Simulation summary

clean (110) surface of molybdenum, surface Mo atom (bonded to 10 Mo, and to 3 C of the adsorbate; 0.1 Å above the adsorbate-free surface's top heavy atom) beside reacted hexafluorobutadiene (split into C4F4 (on Mo) and 2 × F (on Mo)), areal coverage of 0.89 per square nanometer / PBEsol ΔSCF on r2SCAN+rVV10 geometries (remark: its lab check passed, but had no case like this; other products may be lower) / core-level Mo 3d5/2 binding energy (from the Fermi level, calibrated to one measured line) 227.81 eV / core-level Mo 3d5/2 binding-energy shift (relative to the substrate's own line) -0.08 eV